How well do first-principles methods describe LiHo3GeS7 (P63)?

Density: calculated: DFT (r2SCAN) 5.51 g/cm³ | measured: 5.556 g/cm³ (hexagonal, single crystal, calculated from X-ray cell)